Computed values

HfNi6Si6 (hafnium nickel silicide) in P6/mmm, (10-11) face, 7.4-Å-thick slab / DFT (PBEsol) / density of states within about 0.2 eV of the Fermi level: 0.666 states/eV per atom
NbRh in Pmma, (110) surface, 7.8 Å film / HSEsol (remark: doubtful: it includes the strain energy of another functional's geometry) / surface energy: 2.82 J/m²
La2Rh4Ge3Si in P-4m2, Au substituting for Rh (site 1 of 3), 1 in 16 / WC / density of states within about 0.4 eV of the Fermi level: 0.644 states/eV per atom
Cs2PbF2Cl2(100) surface in I4/mmm, 12.2-Å-thick slab / HSE06 hybrid DFT / calculated smallest direct gap: 4.587 eV